r2SCAN gives Li substituting for Mg (site 2 of 3) in Mg5Zn3O8 (P2/m) (1 in 10) a unit cell dimension a of 5.157 Å, a unit-cell edge length b of 2.997 Å, a unit-cell edge length c of 9.881 Å, a mean distance between the dopant and its 6 nearest neighbours of 2.151 Å and a volumetric strain based on volume per atom of -0.751 %. r2SCAN predicts that ordered In0.2Ga0.2Al0.6As (Cm) has a unit cell dimension a of 13.49 Å, a unit-cell edge length b of 4.070 Å and a unit-cell edge length c of 9.980 Å. PBEsol gives Co5Ni3Ag2 (P3m1) a unit cell dimension a of 2.560 Å and a unit-cell edge length c of 20.78 Å. r2SCAN+rVV10 predicts that the Ru_Ta defect in TaS2 (R-3m) (25% Ru) has a unit cell dimension a of 3.360 Å, a unit-cell edge length c of 35.64 Å, a mean distance between the dopant and its 6 nearest neighbours of 2.384 Å and a volumetric strain based on volume per atom of -1.574 %. r2SCAN predicts that the Sb_Si defect in stannite-type Cu2HgSiTe4 (1 in 5) has a unit cell dimension a of 6.183 Å, a unit-cell edge length c of 11.97 Å, a mean distance between the dopant and its 4 nearest neighbours of 2.860 Å and a volumetric strain based on volume per atom of 2.161 %. r2SCAN predicts that Pt5SnP (P4/mmm) has a unit cell dimension a of 3.955 Å and a unit-cell edge length c of 7.109 Å. r2SCAN gives Sr2AgGa (P4/mmm) a unit cell dimension a of 3.841 Å, a unit-cell edge length c of 8.014 Å, a density of 4.955 g/cm^3, an average nearest-neighbor distance ⟨dNN⟩ of 3.369 Å and a shortest interatomic distance of 3.363 Å. r2SCAN predicts that Ca substituting for Sr (4-fold site) in Sr2CuInO3S (P4/nmm) (1 in 8) has a unit cell dimension a of 4.091 Å, a unit-cell edge length c of 15.43 Å, a mean distance between the dopant and its 4 nearest neighbours of 2.413 Å and a volumetric strain based on volume per atom of -1.016 %.